{"compound": "wurtzite CdTe", "space_group": "P6_3mc, No. 186", "method": "MACE-MPA-0 (machine-learned potential)", "G_H [GPa]": 11.72, "E_VRH [GPa]": 31.44, "C11 [GPa]": 49.77, "C12 [GPa]": 28.60, "C13 [GPa]": 20.29, "C33 [GPa]": 60.02, "measured": "CdTe (F-43m): shear modulus = 13.9 GPa (polycrystal), Young's modulus = 35.9 GPa (ceramic, 298 K, hot pressed)"}